crystal	system	theory	remark	log10 of the equilibrium fractional coverage by the intact molecule, ignoring reactions (250 °C)
amorphous Al$_{2}$O$_{3}$ with 7.2 OH/nm²	SiHCl3 adsorbed, 1.11 nm² cell, gas at 10 Pa	transition-state theory on HSE06-D3(BJ)//r2SCAN+rVV10	not checked against measurements; includes a surface proton's move; one patch of a glass that a learned potential made; the slab has a lower form	-3.2
W (110), bare	(cyclopentadienyl)tris(dimethylamido)hafnium adsorbed on a full inhibitor layer of trimethylamine (bound by NMe3 → C3H8N* + ½ H2; 3.4 per nm²), 1.48 nm² cell, gas at 10 Pa	transition-state theory on rev-vdW-DF2//r2SCAN+rVV10	not checked against measurements; with estimated vibrations	-10.1